Simulation summary

Q: What does HSE06 give for P on N's site in beta-Si3N4 [P63/m] (on the N site with 3 Si neighbours at a mean 1.74 Å, net spin 1 μB at charge -1 and 0 μB at charge -2, in a metastable form at charge -1) (remark: one charge is never the lowest (negative U); such barriers missed their lab check, and real ones can be far lower)?
A: The E_b,n (classical, CC diagram, q = -1 before capture) is 0.23 eV, the nonradiative electron capture barrier in the Marcus approximation, charge state -1 before capture is 0.30 eV and the ΔE_b for h⁺ capture (Marcus), initial charge state -2 is 1.77 eV.

Task: estimate the DD-r²SCAN result for Irᵢ in low quartz (silicon dioxide) (M_tot = 0 μ_B at q = -1, M_tot = 1 μ_B at q = -2, metastable state at q = -2) (remark: one vibration describes it poorly; the carrier changes its orbital on the way; such barriers missed their lab check, and real ones can be far lower).
Answer: E_b,n (classical, CC diagram, q = -1 before capture) 0.70 eV

Task: estimate the HISS result for Hfᵢ in monoclinic hafnium dioxide [No. 14] (net magnetization 0 μB (q = 0), 1 μB (q = -1)) (remark: a lower electronic state was found; from an extrapolated curve; such barriers missed their lab check, and real ones can be far lower).
Answer: E_b,n (classical, CC diagram, q = 0 before capture) 0.03 eV and nonradiative electron capture barrier in the Marcus approximation, charge state 0 before capture 0.01 eV

Task: estimate the DD-r²SCAN result for Hᵢ-C(Si) in elemental silicon (net magnetization 1 μB (q = 0), 0 μB (q = -1)) (remark: from an extrapolated curve; such barriers missed their lab check, and real ones can be far lower).
Answer: classical hole capture barrier at charge -1 from the configuration coordinate diagram 1.46 eV

Q: What does HISS give for Pt on Ga's site in β-Ga2O3 [C2/m] (on the Ga site with 6 O neighbours at a mean 2.00 Å, net spin 1 μB at charge 0 and 0 μB at charge -1) (remark: the host also self-traps holes; such barriers missed their lab check, and real ones can be far lower)?
A: The classical hole capture barrier at charge -1 from the configuration coordinate diagram is 2.48 eV and the ΔE_b for h⁺ capture (Marcus), initial charge state -1 is 1.49 eV.

Task: estimate the DD-r²SCAN result for Pd(Si) in 4H-carborundum [No. 186] (Si(h) site, total magnetization 2 μ_B (q = 0) and 3 μ_B (q = -1)) (remark: such barriers missed their lab check, and real ones can be far lower).
Answer: E_b,n (classical, CC diagram, q = 0 before capture) 1.93 eV, nonradiative electron capture barrier in the Marcus approximation, charge state 0 before capture 2.25 eV and ΔE_b for h⁺ capture (Marcus), initial charge state -1 1.55 eV

Q: What does DD-r²SCAN give for Y(Si) in zinc-blende Si₀.₅Ge₀.₅ [No. 216] (chemically ordered alloy, total spin moment of 0 μ_B in the +1 charge state and 1 μ_B in the 0 charge state) (remark: a lower electronic state was found; one vibration describes it poorly; the carrier changes its orbital on the way; such barriers missed their lab check, and real ones can be far lower)?
A: The classical hole capture barrier at charge 0 from the configuration coordinate diagram is 0.05 eV.

Task: estimate the DD-r²SCAN result for Moᵢ in gallium(III) nitride (net magnetization 3 μB (q = +3), 2 μB (q = +2)) (remark: from an extrapolated curve; such barriers missed their lab check, and real ones can be far lower).
Answer: E_b,n (classical, CC diagram, q = +3 before capture) 0.57 eV

Task: estimate the HSE06 result for V(Al)-Y(Al) in aluminium nitride (M_tot = 2 μ_B at q = +1, M_tot = 3 μ_B at q = 0, metastable state at q = 0) (remark: the same atoms are lower as another defect; a lower electronic state was found; from an extrapolated curve; such barriers missed their lab check, and real ones can be far lower).
Answer: classical hole capture barrier at charge 0 from the configuration coordinate diagram 1.18 eV

Q: What does HISS give for Tc on Ga's site in zinc-blende GaP (net spin 0 μB at charge 0 and 1 μB at charge -1) (remark: from an extrapolated curve; such barriers missed their lab check, and real ones can be far lower)?
A: The E_b,n (classical, CC diagram, q = 0 before capture) is 0.28 eV.

Q: What does HISS give for Mn(La) in hexagonal lanthanum(III) oxide [No. 164] (net magnetization 2 μB (q = +2), 3 μB (q = +1)) (remark: one charge is never the lowest (negative U); the carrier changes its orbital on the way; from an extrapolated curve; such barriers missed their lab check, and real ones can be far lower)?
A: The E_b,n (classical, CC diagram, q = +2 before capture) is 1.04 eV.

Task: estimate the HSE06 result for Hᵢ in monoclinic zirconium oxide [No. 14] (M_tot = 1 μ_B at q = 0, M_tot = 0 μ_B at q = -1, metastable state at q = 0) (remark: one charge is never the lowest (negative U); the host also self-traps holes; such barriers missed their lab check, and real ones can be far lower).
Answer: classical hole capture barrier at charge -1 from the configuration coordinate diagram 0.30 eV and ΔE_b for h⁺ capture (Marcus), initial charge state -1 0.09 eV

Task: estimate the r²SCAN result for Hᵢ in zircon-type hafnium orthosilicate (net magnetization 1 μB (q = 0), 0 μB (q = -1)) (remark: one charge is never the lowest (negative U); one vibration describes it poorly; such barriers missed their lab check, and real ones can be far lower).
Answer: E_b,n (classical, CC diagram, q = 0 before capture) 0.11 eV, nonradiative electron capture barrier in the Marcus approximation, charge state 0 before capture 0.20 eV, classical hole capture barrier at charge -1 from the configuration coordinate diagram 0.20 eV and ΔE_b for h⁺ capture (Marcus), initial charge state -1 0.03 eV

Q: What does HISS give for Pt on Ga's site in InGaZnO4 [P2/m] (with its cations ordered, net spin 1 μB at charge 0 and 0 μB at charge -1) (remark: such barriers missed their lab check, and real ones can be far lower)?
A: The E_b,n (classical, CC diagram, q = 0 before capture) is 0.01 eV, the nonradiative electron capture barrier in the Marcus approximation, charge state 0 before capture is 0.01 eV and the ΔE_b for h⁺ capture (Marcus), initial charge state -1 is 0.46 eV.

Q: What does HISS give for Os(C) in diamond (carbon) (net magnetization 0 μB (q = 0), 1 μB (q = -1)) (remark: from an extrapolated curve; such barriers missed their lab check, and real ones can be far lower)?
A: The E_b,n (classical, CC diagram, q = 0 before capture) is 0.05 eV.

Q: What does HISS give for Os(Al) in α-aluminium oxide (M_tot = 1 μ_B at q = -4, M_tot = 2 μ_B at q = -5, metastable state at q = -4) (remark: one charge is never the lowest (negative U); the same atoms are lower as another defect; an unsure charge correction; such barriers missed their lab check, and real ones can be far lower)?
A: The E_b,n (classical, CC diagram, q = -4 before capture) is 0.00 eV and the nonradiative electron capture barrier in the Marcus approximation, charge state -4 before capture is 0.00 eV.